According to PET-OMat-S+D3(BJ) (machine-learned potential), Li2ThSnSe4 (space group P2/m) (-3% biaxial strain in the (001) plane) has a strain-induced change in total energy of 11.28 meV/atom and an average in-plane normal stress (+ tensile, − compressive) of -2.620 GPa.